Simulation summary

We ran PBEsol on TiO2 (anatase) (+2.4% biaxial strain in (001), no Poisson relaxation) and found that its mh* (harmonic average over directions) is 1.416 m_0, its strain-induced change in total energy is 18.24 meV/atom and its average of the two in-plane principal stresses (tension taken as positive) is 10.65 GPa. Experimentally, unstrained TiO2 (anatase, I41/amd) has a hole mass of 0.8 m_e.

We ran PBE+D3(BJ) on ordered AlSe0.75S0.25 (P3m1, no. 156) and found that its mh* (harmonic average over directions) is 0.463 m_0.

We ran r2SCAN on CsGeBr3 (R3m, no. 160) (cell parameters taken from CsGeCl3) and found that its mh* (harmonic average over directions) is 0.034 m_0.

We ran PBE on defect chalcopyrite HgIn2Se4 ((001) biaxial strain, ε = +0.75%) and found that its mh* (harmonic average over directions) is 0.219 m_0, its strain-induced change in total energy is 0.306 meV/atom and its average of the two in-plane principal stresses (tension taken as positive) is 0.228 GPa.

We ran PBE on Pb2Zr7O16 (R-3, no. 148) (remark: doubtful) and found that its mh* (harmonic average over directions) is 1.001 m_0.

We ran LDA on W3MoS6Se2 (P3m1, no. 156) and found that its mh* (harmonic average over directions) is 0.720 m_0.

We ran r2SCAN on Cs2LiInCl6 (P4/mmm, no. 123) ((001) biaxial strain, ε = +1.6%) and found that its mh* (harmonic average over directions) is 1.905 m_0.

When MgCd2Te3 (P3m1, no. 156) (+2.4% uniaxial deformation along [11-20]) is calculated with PBEsol, the mh* (harmonic average over directions) is 0.237 m_0, the strain-induced change in total energy is 2.140 meV/atom and the tension-positive uniaxial stress is 0.873 GPa.

We ran PBE on HfZrO4 (I41/a) (+1% uniaxial strain along [001]) (remark: doubtful) and found that its mh* (harmonic average over directions) is 1.311 m_0.

When inverse spinel Mg2SnO4 (Imma) is calculated with PBE+D3 (remark: doubtful), the mh* (harmonic average over directions) is 2.314 m_0.

We ran PBEsol on TaVO5 (Pm, no. 6) (at a pressure of 4.5 GPa) and found that its mh* (harmonic average over directions) is 1.851 m_0.

We ran PBE on emplectite (CuBiS2) (uniaxial [100] strain of +3%, laterally clamped) and found that its mh* (harmonic average over directions) is 5.046 m_0, its strain-induced change in total energy is 4.478 meV/atom and its tension-positive uniaxial stress is 2.248 GPa.